Computed values

| formula | space group | system | functional | workfunction [eV] |
|---|---|---|---|---|
| LiPdCd3 | Cmcm | (151) surface | r2SCAN meta-GGA | 4.14 |
| MoCoB2 | Pnma | (210) surface, no spin | r2SCAN meta-GGA | 4.92 |
| PrGa2Al2 | I4/mmm | (103) surface | r2SCAN meta-GGA | 4.02 |
| RuIn2(111) surface | P4/mmm | - | r2SCAN meta-GGA | 4.44 |
| Th2In(332) surface | I4/mcm | - | r²SCAN+rVV10 | 3.62 |
| Hf2ReCu(331) surface | Fm-3m | - | r2SCAN meta-GGA | 3.96 |
| SrSc2O(11-23) surface | R-3m | - | r2SCAN meta-GGA | 2.56 |
| MgCu3(102) surface | Pmmn | - | r2SCAN meta-GGA | 4.18 |
| Sc2AgAl(102) surface | P4/mmm | - | r²SCAN+rVV10 | 3.85 |
| Ti2WGa(102) surface | P4/mmm | - | r2SCAN meta-GGA | 4.64 |
| spinel ZFO(100) surface | - | - | r2SCAN meta-GGA | 4.80 |
| Ru2Be2Ga(210) surface | P4/mbm | - | r2SCAN meta-GGA | 4.66 |
| Ba3Ag4Sn4(411) surface | Immm | - | r2SCAN meta-GGA | 3.39 |
| Sr2NiGe3(20-21) surface | P6/mmm | non-spin-polarized | r2SCAN meta-GGA | 3.43 |
| Co4Ni5(301) surface | I4/mmm | - | r2SCAN meta-GGA | 4.98 |
| Ta3W4(107) surface | I4/mmm | - | r2SCAN meta-GGA | 4.84 |